First-principles data

Sr2HgOsO6 in No. 146 by DFT-HSE06 → calculated band gap 1.39 eV
K2NaHgF6 in No. 14 by DFT-r2SCAN → other spins edge below the valence band top 0.23 eV, other spins edge above the conduction band bottom 3.96 eV
Ca2CoAlO5 in No. 1 by DFT-HSE06 → sizes of the largest moments within atomic spheres (Co) 2.98 μB, sizes of the largest moments within atomic spheres (O) 0.15 μB
Au6Zn8Sn in R-3 by DFT-r2SCAN → elastic constant (C15) -6.2 GPa
Cs2OsO2F4 in I4/mmm by DFT-HSE06 → calculated band gap 3.16 eV
BaPtAg in No. 187 by DFT-r2SCAN → bulk modulus 57 GPa
Mg3NiAg2In3 in P-62m by DFT-r2SCAN → mean Bader charge (Mg) 1.55 e, mean Bader charge (Ni) -0.85 e, mean Bader charge (Ag) -1.37 e, mean Bader charge (In) -0.36 e
Tl2PaI2Cl4 in C2/m by r2SCAN+rVV10 → distance to the next valence band of its spin 1.94 eV, distance to the valence top of the other spin 1.96 eV